Calculated properties

At the r2SCAN+rVV10 level, In2AlAs3 (I-4m2) shows a κ_lat along the a axis at 300 K from the phonon Boltzmann equation in r2SCAN of 20.22 W/mK, a phonon thermal conductivity along b at 300 K from r²SCAN Boltzmann transport calculations of 20.22 W/mK, a phonon thermal conductivity along the c axis at 300 K from r2SCAN Boltzmann transport calculations of 12.76 W/mK, a mean free path above which phonons carry half of the heat at 300 K (Boltzmann transport, r²SCAN) of 268.3 nm, a Tr(κL)/3 of the isotopically pure material at 300 K (BTE, r2SCAN functional) of 17.76 W/mK and a relative weight of four-phonon processes in the scattering of heat-conducting phonons at 300 K from r2SCAN with van der Waals interactions of 15.2 %.

At the r2SCAN+rVV10 level, CuZn2AlTe4 (I-42m) shows a κ_lat along the a axis at 300 K from the phonon Boltzmann equation in r2SCAN of 12.62 W/mK, a phonon thermal conductivity along b at 300 K from r²SCAN Boltzmann transport calculations of 12.62 W/mK, a phonon thermal conductivity along the c axis at 300 K from r2SCAN Boltzmann transport calculations of 12.33 W/mK, a mean free path above which phonons carry half of the heat at 300 K (Boltzmann transport, r²SCAN) of 227.6 nm, a Tr(κL)/3 of the isotopically pure material at 300 K (BTE, r2SCAN functional) of 12.87 W/mK and a 4-phonon to total scattering rate ratio for heat-carrying modes (phonon BTE, r2SCAN, 300 K) of 16.4 %.

In the lab, CuGaTe2 (I-42d) shows a thermal conductivity of 0.064 W/(cm K) (chalcopyrite). At the r2SCAN+rVV10 level, chalcopyrite copper gallium ditelluride shows a κ_lat along the a axis at 300 K from the phonon Boltzmann equation in r2SCAN of 13.12 W/mK, a phonon thermal conductivity along b at 300 K from r²SCAN Boltzmann transport calculations of 13.12 W/mK, a phonon thermal conductivity along the c axis at 300 K from r2SCAN Boltzmann transport calculations of 13.14 W/mK, a mean free path above which phonons carry half of the heat at 300 K (Boltzmann transport, r²SCAN) of 194.8 nm, a Tr(κL)/3 of the isotopically pure material at 300 K (BTE, r2SCAN functional) of 13.39 W/mK and a 4-phonon to total scattering rate ratio for heat-carrying modes (phonon BTE, r2SCAN, 300 K) of 16.0 %.

At the r2SCAN+rVV10 level, stannite CuZn2GaSe4 (I-42m) shows a κ_lat along the a axis at 300 K from the phonon Boltzmann equation in r2SCAN of 10.01 W/mK, a phonon thermal conductivity along b at 300 K from r²SCAN Boltzmann transport calculations of 10.01 W/mK, a phonon thermal conductivity along the c axis at 300 K from r2SCAN Boltzmann transport calculations of 10.91 W/mK, a mean free path above which phonons carry half of the heat at 300 K (Boltzmann transport, r²SCAN) of 168.4 nm, a Tr(κL)/3 of the isotopically pure material at 300 K (BTE, r2SCAN functional) of 10.50 W/mK and a 4-phonon to total scattering rate ratio for heat-carrying modes (phonon BTE, r2SCAN, 300 K) of 13.7 %.